Computed values

r2SCAN gives La2TiPd3As4 [P-4m2, #115] a 5d-projected electron count per La site in the occupied bands of 2.1, a centroid of the occupied La 5d PDOS (E_F = 0) of -3.07 eV, a 4f-projected electron count per La site in the occupied bands of 0.2, a centroid of the occupied La 4f PDOS (E_F = 0) of -2.04 eV, a 3d-projected electron count per Ti site in the occupied bands of 2.9 and a centroid of the occupied Ti 3d PDOS (E_F = 0) of -1.74 eV.

r2SCAN predicts that gallium phosphate (GaPO4) [Cc, #9] has a Pugh ratio (K/G) of 2.17, a longitudinal sound velocity v_L of 4.36 km s⁻¹, a transverse speed of sound of 2.33 km s⁻¹, a mean sound speed of 2.60 km s⁻¹, a θ_D of 327 K and a minimum lattice contribution to the thermal conductivity of 0.89 W/m-K.

r2SCAN predicts that SrMg2In2 [P4/nmm, #129] has a plasma frequency of 4.84 eV, a root mean square (RMS) electron velocity on the Fermi surface of 7.27 ×10⁵ m/s, a product of electrical resistivity ρ and carrier mean free path λ of 15.9 ×10⁻¹⁶ Ω m², a minimum plasma frequency of 3.47 eV, a largest principal plasma frequency of 5.40 eV and a ρλ along the most favorable axis of 13.0 ×10⁻¹⁶ Ω m².

r2SCAN gives AgGaAl4 [P21/m, #11] a 3p-projected electron count per Al site in the occupied bands of 2.1 and a centroid of the occupied Al 3p PDOS (E_F = 0) of -4.57 eV.

HSE06 predicts that Ga2PaCl8 [C2/m, #12] has a computed minimum vertical gap between the valence and conduction bands of 3.07 eV.

r2SCAN+rVV10 gives Y4CuTeSe2 [P2/m, #10] an Y 4d contribution to N(E_F) in states per eV per Y atom of 0.88, a Cu 3d contribution to N(E_F) in states per eV per Cu atom of 0.075, a Te 5s contribution to N(E_F) in states per eV per Te atom of 0.004, a Te 5p contribution to N(E_F) in states per eV per Te atom of 0.093 and a Se 4p contribution to N(E_F) in states per eV per Se atom of 0.099.

r2SCAN predicts that LaZrZn2 [P4/mmm, #123] has an elastic tensor component C11 of 97.4 GPa, an elastic tensor component C12 of 61.7 GPa, an elastic tensor component C13 of 61.3 GPa, an elastic tensor component C33 of 107 GPa, an elastic tensor component C44 of 39.0 GPa and an elastic tensor component C66 of 62.5 GPa.

r2SCAN predicts that Y4CuSe3 [I4/mmm] has an average Bader volume of Y of 16.4 Å³, an average Bader volume of Cu of 31.2 Å³ and an average Bader volume of Se of 31.3 Å³.

r2SCAN+rVV10 gives antimony-121 Mössbauer spectra of Rb2LiSb [Cmcm, #63] a δ_IS (Sb, rel. to InSb) of 1.11 mm/s, a Sb quadrupole coupling constant of -1.20 mm/s, an electric field gradient V_zz at Sb of 2.74 ×10²¹ V/m² and an electric field gradient asymmetry η at the antimony nucleus of 0.24.

r2SCAN+rVV10 gives K2Li2PaSe4 [C2/m] an E_hull of 3 meV/atom, an E_coh of 4.11 eV atom⁻¹, a density of 4.50 g/cm3 and a spin-orbit-corrected formation energy per atom of -1.576 eV atom⁻¹.

r2SCAN+U gives EuCoP2O7 [P-1, #2] an E_form of -2.61 eV atom⁻¹.

r2SCAN predicts that SrMg4Ni [Pmma] has an interband contribution to ε_2 at 3 eV of 5.9 and an interband contribution to ε_2 at 5 eV of 2.0.

r2SCAN+rVV10 gives Cs2SeS4 [C2/m, #12] an electron mass 5° off the c-axis of 0.36 m₀, an electron effective mass at 5° from the normal to the bc plane of 0.95 m₀ and an electron effective mass m_e* along the b direction of 1.4 m₀.

r2SCAN+U predicts that Rb3Cu2PdCl9 [P-3m1] has a magnetic moment at the Cu site of 0.16 μB and a magnetic moment at the Pd site of -0.33 μB.

r2SCAN+U gives Mn2Fe3Cr(PO4)6 [P1] a G-modulus of 48.2 GPa, an elastic modulus of 129 GPa, a lateral contraction ratio ν of 0.34, a density of 3.45 g/cm3, a bulk modulus of elasticity of 131 GPa and a Ranganathan–Ostoja-Starzewski anisotropy index of 0.85.

r2SCAN predicts that La6FeSn2 [P-62m, #189] has a computed bandgap of 0.00 eV.

r2SCAN gives HfZr3Ru4 [R-3m] an atomic volume of 17.2 Å^3/atom.

r2SCAN predicts that Ca2AgZn4Si3 [P-4m2, #115] has a mean ε2 over 800–2500 nm (interband only, no Drude term) of 16.

HSE06 gives SrAuBi [P-6m2] a bandgap calculated with spin–orbit coupling (SOC) of 0.00 eV.

r2SCAN+rVV10 predicts that La3As2Se [Immm, #71] has an interband contribution to ε_2 at 0.5 eV of 0.72, an interband contribution to ε_2 at 0.75 eV of 0.22, an interband contribution to ε_2 at 1 eV of 0.12, an interband contribution to ε_2 at 1.25 eV of 0.09, an interband contribution to ε_2 at 1.5 eV of 0.08 and an interband contribution to ε_2 at 2 eV of 4.2.

r2SCAN+U predicts that Sr2CoSnO6 [P4/mmm] has a closest Co–O contact distance of 1.82 Å, a closest Sn–O contact distance of 2.00 Å and a closest Sr–O contact distance of 2.67 Å.

r2SCAN+U predicts that ZnVP2O7 [P21/c] has a density of states effective mass for electrons of 0.53 m₀, a conduction band effective density of states N_c at room temperature of 9.7e+18 per cm³, a splitting between the lowest CB and the next like-spin CB of 1.23 eV, an effective hole mass for density of states calculations of 32 m₀, an effective density of states in the valence band at room temperature of 4.6e+21 per cm³ and an E(VB) − E(VB−1) in the spin channel of the valence-band maximum of 0.00 eV.

r2SCAN predicts that VAgAl [P4/nmm, #129] has an electric field gradient V_zz at Al of -0.71 ×10²¹ V/m², an electric field gradient asymmetry η at the aluminum nucleus of 0.00, an Al quadrupolar coupling constant C_Q (absolute value) of 2.53 MHz and a highest-frequency Al NQR line of 0.759 MHz.

r2SCAN gives HfZrTiNi3PdAs4 [Pm, #6] a Fermi-level density of states of 0.14 per eV per atom.

r2SCAN predicts that Zr13Rh2 [P-1, #2] has an average net Bader charge per Zr atom of 0.34 e and an average net Bader charge per Rh atom of -2.22 e.

r2SCAN+rVV10 gives MgZrSb2 [P-3m1, #164] a Fermi-level density of states of 0.32 per eV per atom.

r2SCAN gives LaInGa2 [P4/mmm] a 5p-projected electron count per In site in the occupied bands of 1.7, a centroid of the occupied In 5p PDOS (E_F = 0) of -2.98 eV, a 4s-projected electron count per Ga site in the occupied bands of 1.2, a centroid of the occupied Ga 4s PDOS (E_F = 0) of -5.56 eV, a 4p-projected electron count per Ga site in the occupied bands of 1.8 and a centroid of the occupied Ga 4p PDOS (E_F = 0) of -2.47 eV.

r2SCAN predicts that Ca2Au3Ga4 [Cmce, #64] has an absorption cross section per unit volume of a small sphere in water from 400 to 700 nm of 19 μm²/μm³ and an absorption cross section per unit volume of a small sphere in water from 700 to 1350 nm of 3.3 μm²/μm³.

r2SCAN+rVV10 predicts that C12H13N3O2S [P-1, #2] has an average net Bader charge per C atom of 0.14 e, an average net Bader charge per H atom of 0.15 e, an average net Bader charge per O atom of -1.40 e, an average net Bader charge per N atom of -1.38 e and an average net Bader charge per S atom of 3.24 e.

r2SCAN predicts that Sr3Al4Si2 [C2/m, #12] (remark: metallic, and in good metals electrons carry most of the heat) has a Pugh ratio (K/G) of 1.26, a longitudinal sound velocity v_L of 5.90 km s⁻¹, a transverse speed of sound of 3.66 km s⁻¹, a mean sound speed of 4.04 km s⁻¹, a θ_D of 405 K and a minimum lattice contribution to the thermal conductivity of 0.84 W/m-K.

r2SCAN shifted to the HSE06 gap gives Ca3Y2Si3O12 [Ia-3d, #230] a direct absorption onset at α = 10 μm⁻¹ of 7.90 eV, an α_direct at λ = 589 nm of 0.00 per μm and an ideal solar cell efficiency for a 0.5 μm thick absorber with direct absorption only of 0.0 %.

r2SCAN predicts that Ba2Mg12Al7 [P-3] has a Fermi-level density of states of 0.46 per eV per atom.